Formula & Symmetry & System & Functional & Result \\
\hline
rhombohedral CaRuPd$_{2}$Ga$_{4}$ & R$\bar{3}$m & neutral calcium vacancy, calculated in a cell of 32 atoms & rev-vdW-DF2 & density of electronic states g(E) within roughly 0.4 eV on either side of the Fermi level 0.409 states/eV per atom \\
LiNbO3-type zinc tin trioxide & R3c & - & r²SCAN & compression modulus 195 GPa \\
tetragonal MgLaPd$_{2}$Al(100) surface & P4/nmm & 8.5-Å-thick slab & HISS & theoretical band gap 0.00 eV \\
trigonal LaZrNi$_{2}$Ge$_{2}$(11$\bar{2}$0) surface & P$\bar{3}$m1 & 4.2-Å-thick slab & vdW-DF-C09 & work function Φ 3.43 eV \\